First-principles data

body-centered cubic niobium, -1.5% biaxial strain in the (001) plane by DFT (PBEsol) -> resistivity times mean free path, ρλ (in the basal plane) 3.749 10⁻¹⁶ Ω m², resistivity times mean free path, ρλ (along c) 3.870 10⁻¹⁶ Ω m², energy relative to the unstrained cell 5.588 meV/atom, mean in-plane stress, positive in tension -3.809 GPa